DFT results

## α-quartz SiO2 (space group P3221), Tc on Si's site, in its lowest form at each charge
HSE06 results
remark: the spin is unsure; the supercell may bias an open shell's anisotropy; not checked against measurements
slope of the defect formation energy versus biaxial strain in the (001) plane (tensile positive) for charge state 0: -20 meV/%
strain derivative of the defect formation energy for uniaxial stress along [100] (tensile strain positive), charge state 0, minimum over defect orientations: -12 meV/%
highest slope of formation energy vs. tensile strain among defect orientations, uniaxial stress along [100], charge 0: -7 meV/%

## rock salt AlN with Ca on 12.5% of the cation sites and Ge on 12.5% of the cation sites, stress-free, one quasi-random Al36Ca6Ge6N48 cell
LDA results
remark: the same calculation in r2SCAN+rVV10 missed its lab check
energy relative to the wurtzite-type (B4) structure: 291.7 meV per formula unit

## reaction Ni(EtCp)* → Ni* + (EtCp)* on Al/Ni-terminated NiAl(110)
harmonic transition-state theory on RPBE//rev-vdW-DF2 results
log10 of the forward rate coefficient in s⁻¹ at 200 °C: -8.8
log10 of the forward rate coefficient in s⁻¹ at 300 °C: -5.0
log10 of the forward rate coefficient in s⁻¹ at 400 °C: -2.3
log10 of the reverse rate constant in s⁻¹ at 300 °C, per site at unit coverages: 10.6

## amorphous oxide with a metal composition of In:Ga:Zn = 5:1:6, O atom (bonded to 2 In and 2 Zn; 2.90 Å from the defect) at interstitial H (charge +1; as a hydroxyl; nearest metals Zn at 2.3 Å, Zn at 2.5 Å, In at 2.5 Å, In at 2.7 Å and In at 2.9 Å)
LAK on r²SCAN geometries results
remark: such values missed their lab check; a learned potential made the glass
¹⁷O quadrupole coupling constant (C_Q): 2.02 MHz

## (2×4) mixed-dimer phase of the bare InP(001) surface, reaction H2O(g) → OH* + H* (dissociative adsorption; OH goes to the In atom and H to the P atom) at the two atoms of one dimer (bare In and bare P), 2.77 nm² cell
transition-state theory on HSE06-D3(BJ)//r²SCAN+rVV10 results
remark: r2SCAN+rVV10 missed its lab check on barriers
base-10 logarithm of the per-site rate (s⁻¹, per free site) of barrier crossing from the gas at 1 Torr and 400 °C: 0.1
base-10 logarithm of the per-site rate (s⁻¹, per free site) of barrier crossing from the gas at 1 Torr and 550 °C: 0.6
base-10 logarithm of the per-site rate (s⁻¹, per free site) of barrier crossing from the gas at 1 Torr and 700 °C: 1.0
common logarithm of the rate constant in s⁻¹ for the adsorbed reactant to cross the barrier at 400 °C: 6.1
common logarithm of the rate constant in s⁻¹ for the adsorbed reactant to cross the barrier at 550 °C: 7.3
common logarithm of the rate constant in s⁻¹ for the adsorbed reactant to cross the barrier at 700 °C: 8.1

## neutral He atom interacting with a neutral Ir atom in vacuum, lowest electronic state found
scalar-relativistic r²SCAN results
highest occupied molecular orbital energy at a separation of 2.4 Å: -5.20 eV
highest occupied molecular orbital energy at a separation of 2.6 Å: -5.20 eV
highest occupied molecular orbital energy at a separation of 2.8 Å: -5.20 eV

## oxygen vacancy (V_O) in amorphous indium zinc oxide with In:Zn = 1:1, 162-atom sample no. 6
HISS results
remark: a learned potential made the glass; not checked against measurements
depth of the thermodynamic transition level ε(+2/0) below the CBM, using the most stable site for each charge: 0.08 eV

## the reaction CCHCHCCCHO* → CCHCHCCCO* + H* on Rh(211)
rev-vdW-DF2 results
remark: this method missed its lab check
activation energy from the adsorbed reactant: 0.64 eV

## hexagonal vanadium disilicide (space group P6<sub>2</sub>22), 0.2 at.% excess Si
r²SCAN + transition-state theory with r²SCAN vibrations results
remark: this method missed its lab check on diffusion in compounds; leaves out a mechanism that could be faster; a lower path may exist; uses lower magnetic states in which it wasn't relaxed
Arrhenius activation energy of the c-axis mass-transport diffusion coefficient of complete formula units (not a tracer coefficient) at 300 °C: 4.72 eV
log10[D<sub>f</sub>.u. (cm² s⁻¹)] for net mass transport, not tracer diffusion, at 100 °C, ∥ c: -65.4
log10[D<sub>f</sub>.u. (cm² s⁻¹)] for net mass transport, not tracer diffusion, at 300 °C, ∥ c: -43.3
log10[D<sub>f</sub>.u. (cm² s⁻¹)] for net mass transport, not tracer diffusion, at 400 °C, ∥ c: -37.2
pre-exponential factor of the net-transport (non-tracer) diffusion coefficient of whole formula units along the c axis: 0.01 cm²/s
diffusional activation volume, net transport of stoichiometric formula units rather than tracer, c direction: 0.56 atomic volumes

## otherwise adsorbate-free Si(001)-2×1 at −3.0% in-plane strain, reaction H* + H* → H2(g) (recombinative desorption) at the two atoms of one dimer (Si-H and Si-H), 2.22 nm² cell
transition-state theory on HSE06-D3(BJ)//r²SCAN+rVV10 results
remark: r2SCAN+rVV10 missed its lab check on barriers
log10 of the rate constant in s⁻¹ at 400 °C: -4.1
log10 of the rate constant in s⁻¹ at 600 °C: 0.0
log10 of the rate constant in s⁻¹ at 800 °C: 2.5
log10 of the rate constant in s⁻¹ at 1000 °C: 4.2

## Si(nPr)(OMe)3 adsorbed on amorphous HfO2 with 6.7 OH per nm², coverage 0.42 per nm², intact
r²SCAN+rVV10 results
remark: one small patch, and a learned potential made the glass
surface deformation energy: 0.29 eV
distortion energy of the adsorbate, E<sub>dist</sub>,ads: 0.23 eV
adsorbate-surface interaction energy E<sub>int</sub> at the adsorbed geometry: -2.05 eV
dispersion component of the adsorption energy from the nonlocal correlation functional: -0.79 eV

## gaseous IrHF2, name: difluorohydridoiridium
ωB97X-D3(BJ) results
harmonic frequency 1 of 6 (lowest to highest): 181 cm⁻¹
harmonic frequency 2 of 6 (lowest to highest): 223 cm⁻¹
harmonic frequency 3 of 6 (lowest to highest): 612 cm⁻¹
harmonic frequency 4 of 6 (lowest to highest): 703 cm⁻¹
harmonic frequency 5 of 6 (lowest to highest): 705 cm⁻¹
harmonic frequency 6 of 6 (lowest to highest): 2417 cm⁻¹

## isolated Ir atom on free-standing Stone-Wales-defected graphene
r²SCAN+rVV10 results
remark: not checked against measurements; the atom heals the defect; the highest hop lies on one face, not in the crossing
cross-layer diffusion barrier starting at the landing site: 2.17 eV

## scission of CH<sub>3</sub>NH<sub>2</sub>* into CH<sub>3</sub>NH* and H* on the (011) face of IrSi terminated by Si (axes b < a < c)
r²SCAN+rVV10//rev-vdW-DF2 results
remark: the same calculation in rev-vdW-DF2 missed its lab check
activation energy from the adsorbed reactant: 0.80 eV
apparent activation energy relative to the gas-phase reactant: -1.02 eV

## regular network O atom close to the interface of amorphous Al<sub>2</sub>O<sub>3</sub> on amorphous InGaZnO<sub>4</sub>, 0.4 Å into the amorphous Al2O3 from interface 2, total charge +1, reaction: O-H → H on another O, sought towards the channel's middle
HSE06 + transition-state theory with a kT/h prefactor results
remark: one path at one site in one model; not checked against measurements
log10 k_−1 (k_−1 in s⁻¹, reverse step, ZPE-corrected) at 125 °C: 3.2
log10 k_−1 (k_−1 in s⁻¹, reverse step, ZPE-corrected) at 400 °C: 7.4

## OH-terminated amorphous Al<sub>2</sub>O<sub>3</sub> (7.2 OH nm⁻²), reaction [C4H10O3P]* + Mo(PhEt)2 → [C4H10O3P]Mo(PhEt)* + PhEt (Mo(PhEt)2 = bis(ethylbenzene)molybdenum) at a full inhibitor layer of butylphosphonic acid (bound by BuPO3H2 + OH* → PC4H10O3* + H2O; 5.4 per nm²), 1.11 nm² cell, gas at 10 Pa
transition-state theory on rev-vdW-DF2//r²SCAN+rVV10 results
remark: not checked against measurements; crowded by its periodic images; from a constrained structure, not a true saddle; one patch of a glass that a learned potential made; the constraint may raise the top; the reference layer relaxed to a lower form; the slab has a lower form; with estimated vibrations
activation energy for reaction out of the adsorbed state from the Arrhenius equation at 250 °C: 4.07 eV
base-10 logarithm of the unimolecular rate constant from the adsorbed state in s⁻¹ at 250 °C: -27.0

## the fcc Cu(111) / 7.5 F atoms per nm² / fcc Cu(111) junction, listed from the bottom up, close-packed rows parallel, the two leads twinned
r2SCAN results
remark: this method missed its lab check; an idealized interface; the parted faces rebuild
work of separation at the weakest cut: 1.47 J/m^2

## the Σ7 (321)[-111] symmetric tilt grain boundary in bcc W
RPBE results
remark: the same calculation in r2SCAN missed its lab check
grain boundary energy: 2.248 J/m^2

## 0.25 ML O(fcc)/Ir(111)-(2×2), C atom (bonded to 3 H and C) of intact adsorbed BuSH, coverage 0.98 per nm²
RPBE ΔSCF on r²SCAN+rVV10 geometries results
remark: not checked against measurements
core-level C 1s binding-energy shift (relative to C bonded to 3 H and C in gaseous BuSH, after adding the adsorbate-free surface's work function): -0.91 eV

## inward diffusion of N at the Si-terminated MnP-type RhSi(011) surface, axes b < a < c, 1.3 N atoms/nm², from its most stable site up to 2.15 Å deep to that 2.15 to 4.3 Å deep
rev-vdW-DF2 + harmonic transition-state theory results
remark: not checked against measurements; a whole plane shifted sideways, so it may depend on the slab's size
lg(k/s⁻¹) at 200 °C: -1.0
lg(k/s⁻¹) at 300 °C: 1.5
lg(k/s⁻¹) at 400 °C: 3.3

## the gas-phase reaction MgCl(NCO) → MgCl + NCO
PBE0-D3(BJ) results
Mg-N internuclear distance to the outgoing ligand in the undissociated reactant: 1.861 angstrom
total WMBO to the leaving ligand: 0.29
relaxed force constant of the bond that breaks: 290 N/m
Bader fragment charge of the leaving ligand before dissociation: -0.88 e
electronic dissociation energy to frozen fragments: 453 kJ/mol

## tetragonal WBe<sub>12</sub> (space group I4/mmm), r2SCAN structure
HSE06 + Boltzmann transport with a constant mean free path results
remark: the same calculation in r2SCAN missed its lab check; a component's sign depends on the scattering that is assumed
ordinary R<sub>H</sub> (B ∥ a, B → 0, 295 K): -0.737 ×10⁻¹⁰ m³/C
low-field ordinary Hall coefficient R<sub>H</sub> at 295 K for B ∥ c: -1.77 ×10⁻¹⁰ m³/C
directionally averaged low-field Hall coefficient R<sub>0</sub> at T = 295 K: -1.08 ×10⁻¹⁰ m³/C

## the reaction AlO* → Al* + O* on Al-terminated RuAl(100)
harmonic transition-state theory on r²SCAN+rVV10//rev-vdW-DF2 results
remark: the same calculation in rev-vdW-DF2 missed its lab check on barriers
log10 of the forward rate coefficient in s⁻¹ at 200 °C: -2.2
log10 of the forward rate coefficient in s⁻¹ at 300 °C: 0.4
log10 of the forward rate coefficient in s⁻¹ at 400 °C: 2.2
log10 of the reverse rate constant in s⁻¹ at 300 °C, per site at unit coverages: 8.6

## gas-phase reaction SiMe3(NEt2) + H2O → SiMe2(NEt2)(OH) + CH4
r²SCAN-D4//PBE0-D3(BJ) results
enthalpy of reaction at 298 K: -116.1 kJ/mol

## Ga<sub>2</sub>O<sub>3</sub> in the amorphous state, O atom (neighbours Ga at 1.88 Å (which has 5 O), Ga at 1.91 Å (6 O), Ga at 1.94 Å (4 O); 2.69 Å from the defect) at an O vacancy (charge +1; the missing O was bonded to 3 Ga; nearest metals Ga at 1.7 Å, Ga at 1.7 Å, Ga at 2.5 Å, Ga at 3.1 Å and Ga at 3.1 Å)
r2SCAN results
remark: a learned potential made the glass; this form is never the stable one in HSE06
s-projected atomic spin population (PAW sphere): 0.012 electrons
p component of the local spin magnetization in the PAW sphere: 0.091 electrons

## OH/Cu<sub>2</sub>O(111) adsorption system with a bare substrate, coverage 0.81 per nm², intact
r²SCAN+rVV10 results
remark: the gap nearly closes, so it's sensitive to the cell and method; distant slab atoms move, so it may depend on the cell's size; the surface is metastable, as it has a lower form
surface deformation energy: 0.35 eV
distortion energy of the adsorbate, E<sub>dist</sub>,ads: 0.00 eV
adsorbate-surface interaction energy E<sub>int</sub> at the adsorbed geometry: -3.55 eV
dispersion component of the adsorption energy from the nonlocal correlation functional: -0.10 eV
change in vibrational zero-point energy (ZPE) due to adsorption: 0.14 eV
largest harmonic wavenumber of the adsorbed species: 3765 cm⁻¹

## Si<sub>32</sub>P<sub>4</sub>O<sub>74</sub> model of phosphosilicate glass with one phosphorus atom per eight silicon atoms, reaction P-O + H2O → P-OH + H-O of one molecule with one P-O bond, at one 1.59 Å bond picked as typical, with the attacked P bonded to 4 O, and the leaving O to 2 P at an angle of 133° to the bond
r²SCAN+rVV10 results
remark: barely checked against measurements; the glass is a bond-switching model; probably about 0.2 eV too low, to judge by coupled cluster on molecules; the highest of 2 saddles; the H passes by way of another atom; a higher saddle may lie on the way
ΔE‡ (relative to the separated gas molecule and glass): 1.46 eV
barrier to reaction from the molecule's energetically most favourable state beside the bond: 2.06 eV

## CH<sub>3</sub>CHC* → CH<sub>2</sub>CHC* + H* on Co(0001)
optB88-vdW//rev-vdW-DF2 results
remark: not checked against measurements
energy of reaction with all species adsorbed separately: 0.10 eV

## one F atom replacing one O atom in amorphous In-Ga-Zn oxide (In:Ga:Zn atomic ratio 4:1:1), at an O site originally bonded to In at 2.11 Å, In at 2.11 Å, In at 2.11 Å, Fermi level at the conduction band minimum, against ½F2 and ½O2
HSE06 results
remark: a learned potential made the glass; not checked against measurements; one site in one model; may include the glass's own relaxation; in a larger cell the conduction band may take its electrons
formation energy at charge -1: 0.76 eV

## gaseous Ru(OH)⁺, quintet, cation of: hydroxoruthenium
ωB97X-D3(BJ) results
r(Ru-O): 1.821 angstrom

## aqueous conversion of [Cu(HO2)(H2O)4]⁺ (square pyramidal, doublet, ligand bound by 1 O, protonated at O) to [Cu(HO2)(H2O)5]⁺ (octahedral, doublet, ligand bound by 1 O, protonated at O), balanced by liquid water; ligand, in any protonation state: peroxide
PBE0-D3(BJ)/SMD//B3LYP-D4 with no outer waters results
remark: not checked against measurements
standard Gibbs free energy change at 25 °C: 9.0 kJ/mol

## the reaction TaNI3* + H* → TaNI2* + HI* on N-terminated ε-TaN(10-11)
harmonic transition-state theory on RPBE//rev-vdW-DF2 results
remark: the barrier may be too low, as DFT didn't follow the whole path; the saddle is mainly another motion than the bond's breaking
log10 of the forward rate constant in s⁻¹ at 200 °C, per site at unit coverages: -9.2
log10 of the forward rate constant in s⁻¹ at 300 °C, per site at unit coverages: -5.1
log10 of the forward rate constant in s⁻¹ at 400 °C, per site at unit coverages: -2.3
log10 of the reverse rate constant in s⁻¹ at 300 °C, per site at unit coverages: 7.4